beta-FeB (Pnma), (001) surface, 8.0 Å film / DFT (LDA) / near-Fermi-level density of states (DOS, window half-width ≈ 0.2 eV) 0.650 states/eV per atom / degree of spin polarisation around EF -36.17 % / maximum local spin moment 2.285 μ_B
cubic Y2O3 / r2SCAN+D3(BJ) / theoretical widest gap in the density of states around EF 4.705 eV / theoretical electronic gap between occupied and empty levels 4.705 eV; vs experiment: band gap = 5.6 eV (cubic)
(11-20) AlB2-type MoB2 surface, 6.0 Å film / vdW-DF-cx / vacuum work function 5.44 eV
Al2NP (P3m1, #156) / PET-OMat-S (machine-learned potential) / elastic tensor component C44 53.94 GPa / Hill-averaged Poisson ratio 0.279 / empirical Vickers hardness estimate 8.879 GPa / longitudinal acoustic velocity (polycrystalline average) 8.441 km s⁻¹ / transverse wave speed cT in a polycrystalline solid 4.673 km s⁻¹ / ΘD (elastic) 625.0 K